First-principles data

CaClO2Sb [P2_1/m], +2% biaxial strain in the (001) plane, other dimensions held
functional: GGA-PBEsol
static dielectric constant: 15.7

Zn3MoO6 [R3], +2% biaxial strain in the (0001) plane
functional: r2SCAN+D3(BJ)-ATM
static dielectric constant: 27.1

F6HfKNa [P312]
functional: r²SCAN
static dielectric constant: 4.9

CdBeSSe [Pmn21]
functional: GGA-PBEsol
static dielectric constant: 9.2